First-principles data

1. W2N [P63/mmc]: DFT (PBEsol) density 17.65 g/cm³, mean distance to the nearest neighbour 2.170 Å, lattice constant a 2.844 Å, lattice constant c 10.25 Å, mean distance from the W site to its 3 nearest neighbours 2.170 Å [expt.: W2N (cubic, Fm-3m): density = 17.7 g/cm³]
2. Ga4N3Sb [Pm]: DFT (r2SCAN) density 5.752 g/cm³, mean distance to the nearest neighbour 2.003 Å, lattice constant a 5.267 Å, lattice constant b 3.267 Å, lattice constant c 7.428 Å, β of the conventional cell 91.30 °
3. HfTa2S4Se2 [P-3m1]: r2SCAN+rVV10 density 7.158 g/cm³, mean distance to the nearest neighbour 2.519 Å, lattice constant a 3.496 Å, lattice constant c 18.11 Å, mean distance from the Ta site to its 6 nearest neighbours 2.543 Å
4. Nb2SiP [P4mm]: DFT (r2SCAN) density 6.434 g/cm³, mean distance to the nearest neighbour 2.601 Å, lattice constant a 3.416 Å, lattice constant c 5.416 Å, mean distance from the Nb site to its 14 nearest neighbours 2.961 Å
5. NbSn3Se8 [P2/m]: r2SCAN+D3(BJ) density 5.845 g/cm³, mean distance to the nearest neighbour 2.661 Å, lattice constant a 6.669 Å, lattice constant b 3.758 Å, lattice constant c 12.25 Å, β of the conventional cell 90.17 °
6. YAu3P [I4mm]: DFT (PBEsol) density 12.44 g/cm³, mean distance to the nearest neighbour 2.553 Å, lattice constant a 4.065 Å, lattice constant c 11.49 Å, mean distance from the Au site to its first shell of neighbours 2.493 Å
7. zinc-blende AlN, +3% uniaxial strain along [001]: DFT (r2SCAN) density 3.237 g/cm³, mean distance to the nearest neighbour 1.898 Å, shortest distance from Al to its first shell of neighbours 1.898 Å, longest distance from Al to its first shell of neighbours 1.898 Å, mean transverse strain -0.977 % [expt.: unstrained AlN (point group 6mm, P63mc): density = 3.26 g/cm³]
8. Y2O3 [R-3c]: DFT (r2SCAN) density 5.148 g/cm³, mean distance to the nearest neighbour 2.236 Å, lattice constant a 5.784 Å, lattice constant c 15.08 Å, mean distance from Y to its 6 nearest neighbours 2.294 Å [expt.: Y2O3 (bcc, Ia-3): density = 5.03 g/cm³]
9. Ti3Pt3Ge2Sn [I-4m2]: DFT (r2SCAN) density 10.03 g/cm³, mean distance to the nearest neighbour 2.589 Å, lattice constant a 4.266 Å, lattice constant c 18.07 Å, mean distance from the Sn site to its 4 nearest neighbours 2.666 Å
10. ZnSc2O [R3m]: DFT (r2SCAN) density 4.617 g/cm³, mean distance to the nearest neighbour 2.389 Å, lattice constant a 3.180 Å, lattice constant c 21.11 Å, mean distance from the Zn site to its 12 nearest neighbours 3.044 Å
11. AgAlGeSe4 [I-4]: DFT (r2SCAN) density 4.877 g/cm³, mean distance to the nearest neighbour 2.423 Å, lattice constant a 5.853 Å, lattice constant c 10.40 Å, mean distance from the Al site to its 4 nearest neighbours 2.409 Å
12. BaPbSnO4 [Cmcm]: hybrid DFT (HSE06) density 7.967 g/cm³, mean distance to the nearest neighbour 2.187 Å, lattice constant a 5.807 Å, lattice constant b 13.02 Å, lattice constant c 5.815 Å, mean distance from the Pb site to its 9 nearest neighbours 2.822 Å